First-principles data

- KAlF₄ in P2₁/m, monoclinic: r2SCAN elastic stiffness C44 41.2 GPa, elastic stiffness C55 12.4 GPa, elastic stiffness C66 42.4 GPa, elastic stiffness C15 4.9 GPa, elastic stiffness C25 9.6 GPa, elastic stiffness C35 -16.7 GPa
- stannite-type Cu₂ZnSiTe₄: r2SCAN+rVV10 elastic stiffness C11 83.5 GPa, elastic stiffness C12 47.3 GPa, elastic stiffness C13 48.4 GPa, elastic stiffness C33 83.3 GPa, elastic stiffness C44 38.3 GPa, elastic stiffness C66 37.2 GPa